Calculated properties

GaAs [F-43m], interstitial Ni at the Ga core of the perfect 60° dislocation, Burgers vector 1/2⟨110⟩, line along ⟨110⟩, glide plane (111), core structure: glide set, with a 5/7 ring and a single period, one defect per 16.0 Å of line by dielectric-dependent r2SCAN hybrid on r2SCAN geometries (remark: the same calculation in r2SCAN missed its lab check in Si) -> binding energy to the dislocation in charge state 0 (positive = attractive) 0.78 eV
cubic silicon (Si) [Fd-3m], Ag interstitial at the perfect screw (0°) dislocation, Burgers vector 1/2⟨110⟩, line along ⟨110⟩, core structure: glide set, reconstructed with a double period, one defect per 15.4 Å of line by r²SCAN (remark: this method missed its lab check; the clean core has a lower form, which was corrected for) -> binding energy to the dislocation (positive = attractive) at a Fermi level 0.21 eV above the VBM 1.49 eV, binding energy to the dislocation (positive = attractive) at a Fermi level 0.57 eV above the VBM 1.49 eV
cubic silicon carbide (SiC) [F-43m], Si-site Ni in the core of the 90° Si-core Shockley partial, Burgers vector 1/6⟨112⟩, line along ⟨110⟩, glide plane (111), core structure: glide set, with the double-period reconstruction, one defect per 12.3 Å of line by r²SCAN (remark: this method missed its lab check in Si) -> binding energy to the dislocation (positive = attractive) at a Fermi level 0.52 eV above the VBM 2.66 eV, binding energy to the dislocation (positive = attractive) at a Fermi level 1.72 eV above the VBM 1.92 eV
cubic indium phosphide (InP) [F-43m], germanium on the indium sublattice at the In core of an undissociated 60° perfect dislocation, Burgers vector 1/2⟨110⟩, line along ⟨110⟩, glide plane (111), core structure: glide set, with a 5/7 ring and a single period, one defect per 16.7 Å of line by r²SCAN (remark: this method missed its lab check in Si; includes the potential of a charged line, which depends on the cell) -> binding energy to the dislocation (positive = attractive) at a Fermi level 0.22 eV above the VBM 0.50 eV, binding energy to the dislocation (positive = attractive) at a Fermi level 0.89 eV above the VBM 1.11 eV